Computed values

At the hybrid DFT (HSE06) level, V_O+H+F near the interface of amorphous Al₂O₃ on amorphous InGaZnO₄ (2.0 Å into the a-Al₂O₃ from interface 1) (remark: one site in one model; a lower structure may be missing; not checked against measurements) shows a binding energy (positive if bound) relative to a free H atom and a free F atom (charge +2 before and after) of 8.12 eV, a binding energy (positive if bound) relative to a free H atom and a free F atom (Fermi level at the VBM of amorphous InGaZnO4) of 8.12 eV, a binding energy (positive if bound) relative to a free H atom and a free F atom (Fermi level at mid-gap of amorphous InGaZnO4) of 8.12 eV and a binding energy (positive if bound) relative to a free H atom and a free F atom (Fermi level at the CBM of amorphous InGaZnO4) of 8.12 eV.
At the HISS level, the oxygen vacancy with added hydrogen and fluorine near the interface between amorphous SiO₂ and amorphous InGaZnO₄ (model 2) (0.5 Å into the a-InGaZnO₄ from interface 1) (remark: one site in one model; includes a wider rearrangement of the stack; not checked against measurements) shows a binding energy (positive if bound) relative to a free H atom and a free F atom (Fermi level at the CBM of amorphous InGaZnO4) of 8.08 eV.
At the DFT (r2SCAN) level, an O vacancy with added H and F near the interface of amorphous Al2O3 on bixbyite In2O3(001) (0.0 Å from interface 1, on the bixbyite In₂O₃ side) (remark: one site in one model; not checked against measurements) shows a binding energy (positive if bound) relative to a free H atom and a free F atom (charge +2 before and after) of 9.48 eV, a binding energy (positive if bound) relative to a free H atom and a free F atom (charge 0 before and after) of 7.63 eV, a binding energy (positive if bound) relative to a free H atom and a free F atom (Fermi level at the VBM of bixbyite In2O3) of 9.48 eV, a binding energy (positive if bound) relative to a free H atom and a free F atom (Fermi level at mid-gap of bixbyite In2O3) of 9.48 eV and a binding energy (positive if bound) relative to a free H atom and a free F atom (Fermi level at the CBM of bixbyite In2O3) of 9.11 eV.
According to HISS, V_O+H+F near the interface of amorphous HfO₂ on amorphous InGaZn₄O₇ (0.6 Å into the a-InGaZn₄O₇ from interface 1) (remark: one site in one model; a nearby site is lower; a lower state of another sort isn't counted; includes a wider rearrangement of the stack; a lower structure may be missing; not checked against measurements) has a binding energy (positive if bound) relative to a free H atom and a free F atom (charge +2 before and after) of 8.04 eV, a binding energy (positive if bound) relative to a free H atom and a free F atom (Fermi level at the VBM of amorphous InGaZn4O7) of 8.04 eV, a binding energy (positive if bound) relative to a free H atom and a free F atom (Fermi level at mid-gap of amorphous InGaZn4O7) of 8.04 eV and a binding energy (positive if bound) relative to a free H atom and a free F atom (Fermi level at the CBM of amorphous InGaZn4O7) of 8.04 eV.
According to DFT (r2SCAN), V_O+H+F near the interface of amorphous Al₂O₃ on amorphous InGaZn₄O₇ (0.2 Å into the a-Al₂O₃ from interface 1) (remark: one site in one model; a nearby site is lower; a lower state of another sort isn't counted; not checked against measurements) has a binding energy (positive if bound) relative to a free H atom and a free F atom (charge +1 before and after) of 6.45 eV.